{"formula": "Ba2FeV2O9", "sg": "P21/m", "xc": "r2SCAN+U", "mh* (∥ b) [m0]": 1.7, "hole effective mass at 5 degrees from the crystallographic a direction [m0]": 12}
{"formula": "Cu3As4O6F6", "sg": "#8", "xc": "r²SCAN", "mh* along a [m0]": 2.2, "hole effective mass perpendicular to the ab plane [m0]": 8.2, "mh* (∥ b) [m0]": 9.1}
{"formula": "Na2RhO2F", "sg": "#164", "xc": "r²SCAN", "hole effective mass in the ab plane [m0]": 6.1}
{"formula": "Rb2Pd(NO2)2Cl2", "sg": "#64", "xc": "r²SCAN", "hole mass parallel to the c-axis [m0]": 2.4, "mh* (∥ b) [m0]": 2.4, "mh* along a [m0]": 12}
{"formula": "silver gold fluoride (AgAuF7)", "sg": "#62", "xc": "r²SCAN", "mh* along a [m0]": 0.95, "mh* (∥ b) [m0]": 42}
{"formula": "KVTeO6", "sg": "#163", "xc": "r²SCAN", "hole effective mass in the ab plane [m0]": 6.2, "hole mass parallel to the c-axis [m0]": 14}
{"formula": "Ni2PdF8", "sg": "C2/m", "xc": "r2SCAN+U", "mh* (∥ b) [m0]": 6.0, "mh* (16° from a*) [m0]": 11, "hole effective mass at 16° from the c axis [m0]": 17}
{"formula": "ordered Ga0.5Al0.5F2", "sg": "#12", "xc": "r2SCAN+rVV10", "hole effective mass at 2 degrees from the crystallographic a direction [m0]": 2.5, "mh* (∥ b) [m0]": 4.3}